HgP₂ [Pna2₁] / DFT (r2SCAN) (remark: signs depend on the cell's orientation) / SHG coefficient d33 -40.3 pm/V / SHG coefficient d31 30.9 pm/V / SHG coefficient d32 -4.70 pm/V